DFT results

BiMn (P6_3/mmc), (11-20) surface, film 6.2 angstroms in thickness; DFT-LDA (remark: doubtful); density of electronic states g(E) within roughly 0.2 eV on either side of the Fermi level 0.613 states/eV per atom; spin polarization near the Fermi level -3.78 %
Ga4SSe3 (P3m1); HSE06@PBE; calculated max. energy gap near E_F 1.691 eV; calculated energy gap between occupied and unoccupied states 1.691 eV
Cu2GaSr (R-3m), (11-20) surface, film 8.5 angstroms in thickness; revPBE+D3(BJ); work function φ 3.42 eV
Cd2O6SnTi (R3), In-for-Cd substitution (site 1 of 2), 1-in-8 replacement; r2SCAN meta-GGA; energy of substitution 0.25 eV
GePdPtSi (P2_1/m); DFT (PBEsol) (remark: without LO-TO splitting); highest optical phonon frequency at Γ 367 cm⁻¹
GeSbScSe4 (R3m); vdW-DF-cx; V/N 24.6 Å3/atom
AsLi2PZn2 (R3m), C-for-P substitution, +1.2% biaxial strain in the (0001) plane (cubic {111}), 1 in 4 substituted; DFT (PBE); a-axis lattice constant 4.196 angstrom; lattice constant c 19.73 angstrom; ⟨d_NN⟩ (dopant site, 8-fold coordination) 2.312 angstrom; atomic volume change ΔΩ/Ω_0 -2.328 %
N2NbV (P3m1); DFT (PBEsol); V/N 11.6 Å3/atom